Simulation summary

* trigonal Sc₃AlO₆ (scandium aluminum oxide) [P3̄m1, trigonal]: G0W0+BSE refractive index at 589 nm with excitons 1.945
* orthorhombic Lu₃GaO₆ (lutetium gallium oxide) [Cmc2₁, orthorhombic], pressurized to 12 GPa: HSE06+BSE refractive index at 589 nm with excitons 2.064
* pyrite-type germania: HSE06+BSE refractive index at 589 nm with excitons 2.219; vs measured: GeO2 (amorphous): refractive index 1.607 (at 589 nm)
* tetragonal LiNaGa₂S₄ (lithium sodium gallium sulfide) [I4̄, tetragonal]: G0W0+BSE refractive index at 589 nm with excitons 2.283
* tetragonal AgBO₂ (silver metaborate) [I4̄2d, tetragonal]: HSE06+BSE refractive index at 589 nm with excitons 2.122
* trigonal BaCdO₂ (barium cadmium oxide) [P3₁21, trigonal], lattice fixed to that of BaZnO₂: HSE06+BSE refractive index at 589 nm with excitons 2.270
* InAl2N3 [Imm2], +1.2% biaxial strain in the (001) plane: HSE06+BSE refractive index at 589 nm with excitons 2.389
* orthorhombic magnesium silicon nitride, +2.4% uniaxial deformation along [100], cell otherwise fixed: HSE06+BSE refractive index at 589 nm with excitons 2.155